* O-vacancy center (2 adjacent O exchanged for 2 N) near the interface in model 2 of the all-amorphous SiO₂-on-InGaZnO₄ heterostructure, in the amorphous InGaZnO₄, 6.6 Å away from interface 1: hybrid DFT (HSE06) (remark: one site in one model; involves a charge at which two N have bonded as N2 or its anion) net spin magnetic moment in charge state +5 1 μB, Hirshfeld spin population of the most spin-polarized atom, N, charge state +5 0.40 μB
* Zn2SnO4 (P4122) with Mo on 3.12% of the Zn sites (7.7×10²⁰ cm⁻³), periodic array of neutral dopants, site beside 6 O, at the undoped r2SCAN lattice, no spin-orbit coupling: DFT (r2SCAN) (remark: not checked against measurements) net magnetisation per impurity atom 3.01 μB, Mo magnetic moment 2.50 μB, magnetization on the sites adjacent to Mo 0.13 μB